solute Mg at the Σ9 (111)/(-1-15) asymmetric grain boundary ([1-10] tilt axis) in fcc copper, one solute atom per 1.00 nm² | r²SCAN (remark: this method missed its lab check) | segregation energy from a substitutional site in bulk Cu (negative if bound) (most stable site) -0.47 eV